DFT results

The (110) surface of RuIr5Ga4 (P4/mmm) (8.0 Å thick) was studied in PBEsol, where its work function equals 5.01 eV.

Within MACE-MPA-0 (machine-learned potential), Ta2TiNb3Mo10 (Amm2) is found to have a shear modulus (Hill average) of 79.53 GPa, a Young's modulus (Hill average) of 217.0 GPa, a highest zone-centre vibration of the computed cell of 259.7 cm⁻¹, an energy of mixing from TaNb2Mo5 and TaTi2Mo5 in the I4/mmm structure of -2.946 meV/atom, a Poisson's ratio (Hill average) of 0.364 and a longitudinal speed of sound in a polycrystal of 5.990 km/s.

The H_i^0 defect in Ru5Si3 (P6_3/mcm) (32-atom simulation cell, Ru-rich chemical potentials) was studied in HSE06 (remark: doubtful: it includes the strain energy of another functional's geometry), where its defect formation energy equals -0.10 eV.

GaPbIO6 (P312) was studied in HSE06, where its volume equals 13.9 Å³ per atom.

Within rVV10, the S_F defect (site 3 of 3) in Ge2SnF8 (C2/m) (1/24 substitution) (remark: doubtful: the cell isn't fully relaxed) is found to have a substitution energy of 4.01 eV.

The (100) surface of LaYBC2 (I4mm) (5.6 Å thick) was studied in HSE06 (remark: doubtful: it includes the strain energy of another functional's geometry), where its surface energy equals 1.66 J/m².

Within r2SCAN+rVV10+SOC, SrRhZn (P4/nmm) is found to have a density of states within about 0.2 eV of the Fermi level of 0.424 states/eV per atom.

Within HSE06, the (110) surface of In2PBi (I-42d) (8.9 Å film) is found to have an electron affinity of 3.71 eV.